DFT results

- Ho4Ga2AlSi2 (Amm2): r²SCAN mass density 7.64 g/cc, formation energy with respect to competing phases 19 meV per atom, total DOS at the Fermi energy 0.46 per eV per atom
- Ag2HfSiO5 (P2_1/c): r²SCAN mass density 7.33 g/cc, formation energy with respect to competing phases 43 meV per atom, atomization energy per atom 5.75 eV per atom